Calculated properties

1. β-SiC, substitutional B on the Si site neighboring substitutional B on the Si site, 3C polytype, charge 0, Cs symmetry, local vibrational mode: the 3rd highest of 4, mostly of atoms other than the defect's B and B, in a phonon gap: RPBE at r2SCAN's lattice (remark: its lab check passed, but had no case like this) harm. freq. 679 1/cm
2. gas-phase oxidative addition Rh(hfac)(CO)2 + CH3CH2I -> Rh(C2H5)(hfac)I(CO)2 (hfac = hexafluoroacetylacetonate), hfac: hexafluoroacetylacetonate: ωB97M-V//ωB97X-D3(BJ) (remark: this method missed its lab check on transition metals' reaction enthalpies) ΔH_rxn at 298 K -9.1 kJ/mol, Δ_rG(100 °C, 1 bar) 59.7 kJ/mol, Δ_rG(200 °C, 1 bar) 79.0 kJ/mol, Δ_rG(300 °C, 1 bar) 98.1 kJ/mol, Δ_rG(400 °C, 1 bar) 117.1 kJ/mol